tetragonal TiTa2Sn [P4/mmm, tetragonal] by DFT-r2SCAN -> interband ε2 (0.5 eV) 54, interband ε2 (0.75 eV) 45, interband ε2 (1 eV) 39, interband ε2 (1.25 eV) 35, interband ε2 (1.5 eV) 35, interband ε2 (2 eV) 24
monoclinic K2U2HfSe6 [C2/m, monoclinic] by r²SCAN+rVV10 -> mean Bader charge (K) 0.81 e, mean Bader charge (U) 1.84 e, mean Bader charge (Hf) 2.07 e, mean Bader charge (Se) -1.23 e
CuZn2AlSe4 [I-42m] by r²SCAN shifted to the HSE06 gap -> refractive index at 589 nm (across c) 2.66, refractive index at 589 nm (along c) 2.67
rhombohedral BaCuAl2 [R3m, rhombohedral] by DFT-r2SCAN -> interband ε2 (3 eV) 11, interband ε2 (5 eV) 5.4
Ba3Al2Ge2 [Immm] by DFT-r2SCAN -> interband ε2 (0.5 eV) 5.8, interband ε2 (0.75 eV) 7.0, interband ε2 (1 eV) 11, interband ε2 (1.25 eV) 10, interband ε2 (1.5 eV) 12, interband ε2 (2 eV) 14
LuNb6Cl18 [R-3] by r²SCAN+rVV10 -> mean Bader charge (Lu) 2.15 e, mean Bader charge (Nb) 1.46 e, mean Bader charge (Cl) -0.60 e
monoclinic NaIn(IO3)4 [P21/c, monoclinic] by r²SCAN+rVV10 -> mean electron effective mass 2.30 m_e
monoclinic Rb3TlS3 [C2/m, monoclinic] by r²SCAN+rVV10 -> distance to the next valence band 0.00 eV
tetragonal SrMg9Ga2 [I41/amd, tetragonal] by DFT-r2SCAN -> nearest neighbours (Mg–Ga) 2.89 Å, nearest neighbours (Sr–Mg) 3.70 Å
monoclinic Y2GaSi [P21/m, monoclinic] by DFT-r2SCAN (remark: metallic, and in good metals electrons carry most of the heat) -> bulk over shear modulus 1.33, longitudinal sound speed 5.73 km/s, transverse sound speed 3.51 km/s, mean sound speed 3.88 km/s, Debye temperature 407 K, minimum lattice thermal conductivity 0.88 W/(m K)
trigonal Ni5Ga2Te4 [P-3m1, trigonal] by r²SCAN+rVV10 -> band centre from the Fermi level (filled shells, Te 5s) -11.98 eV, electrons per atom (filled shells, Te 5p) 4.2, band centre from the Fermi level (filled shells, Te 5p) -4.04 eV
tetragonal Ag2WSe4 [I-42m, tetragonal] by r²SCAN+rVV10 -> electron mass (in the ab plane) 2.7 m_e, electron mass (along c) 0.86 m_e